Mg2LaSi2 (space group P4/mmm), Pb-on-Si substitution, 1 of 16 replaced
functional: BEEF-vdW
remark: doubtful: it includes the strain energy of another functional's geometry
substitution energy: 1.19 eV

DyTl3 (space group Pm-3m), Zn-on-Tl substitution, 1 of 24 replaced
functional: SevenNet-0 (machine-learned potential)
substitution energy: 0.07 eV